First-principles data

## a Σ5 twist (100) grain boundary in Mo, second form
PET-MAD (a learned potential) results
EGB: 2.28 J/m^2
excess volume: 0.263 angstrom

## variant 2 of the Ru (101̄5) GB
PET-MAD (a learned potential) results
EGB: 1.69 J/m^2
excess volume: 0.268 angstrom

## Σ5(100) twist grain boundary in copper
DFT-r2SCAN results
EGB: 0.827 J/m^2
excess volume: 0.307 angstrom
specific resistance: 0.1591 fΩ m²